DFT results

formula  space group  case  method  remark  energy difference ΔE with respect to the P4/mmm phase [meV atom⁻¹]
PZT 50/50  #123  optimized from a Cmmm geometry  SevenNet-l3i5 (machine-learned potential)  -  0.00
Ba₂ZrTiO₆  #225  -  DFT (PBE)  doubtful: it includes the strain energy of another functional's geometry  -14.32
ordered Cd₀.₅Hg₀.₅Se  #160  -  PBE+D3(BJ)  doubtful: it includes the strain energy of another functional's geometry  -61.51
Ba₂SnTiO₆  #123  space group Pmm2 prior to optimization  DFT (r2SCAN)  -  0.03